Computed values

Calculations on BaLuRu₄Ge₄ in P4/mmm with DFT (r2SCAN) yield a ΔE vs. competing phases of 13 meV/atom and a density of states at the Fermi level of 0.42 per eV per atom.
With DFT (r2SCAN), we obtain for MgZr₂Tl in P4/mmm a ΔE vs. competing phases of 10 meV/atom.
With DFT (r2SCAN), we obtain for Ti₂Ge₃O₁₀ in Cm a ΔE vs. competing phases of 26 meV/atom.
Calculations on Si2O3(OH)2·2H2O in Cc with r²SCAN+rVV10 yield a ΔE vs. competing phases of 33 meV/atom.
Calculations on double perovskite Sr₂ScNbO₆ in P2₁/c with DFT (r2SCAN) yield a ΔE vs. competing phases of -64 meV/atom.
With r²SCAN+rVV10, we obtain for CsKSn₂O₃ in R32 a ΔE vs. competing phases of 18 meV/atom.
Calculations on Cu₃Ni₂S₁₂ in P2/m with r²SCAN+rVV10 yield a ΔE vs. competing phases of 39 meV/atom and a density of states at the Fermi level of 0.35 per eV per atom.
Calculations on Lu₂HfO₅ in P1̄ with DFT (r2SCAN) yield a ΔE vs. competing phases of 16 meV/atom.
With DFT (r2SCAN), we obtain for CaLuNiGe₃ in Cmmm a ΔE vs. competing phases of 32 meV/atom and a density of states at the Fermi level of 0.33 per eV per atom.
With r²SCAN+rVV10, we obtain for NaSbSe2 in P4122 a ΔE vs. competing phases of -52 meV/atom.
Calculations on Hf8Fe11Co4Zn in C2/m with DFT (r2SCAN) yield a ΔE vs. competing phases of 41 meV/atom and a density of states at the Fermi level of 0.50 per eV per atom.
With DFT (r2SCAN), we obtain for Y₂NiFeO₆ in P2₁/c a ΔE vs. competing phases of 7 meV/atom.
With r²SCAN+rVV10, we obtain for LiAgCl2 in P63mc a ΔE vs. competing phases of 28 meV/atom.
With r²SCAN+U, we obtain for Li3Ni2RuO6 in C2 a ΔE vs. competing phases of 10 meV/atom.
Calculations on MnFe₂O₄ in Ima2 with r²SCAN+U yield a ΔE vs. competing phases of 27 meV/atom.
Calculations on Mn3Ni8Cu2Ga3 in P4/mmm with DFT (r2SCAN) yield a ΔE vs. competing phases of 25 meV/atom and a density of states at the Fermi level of 0.41 per eV per atom.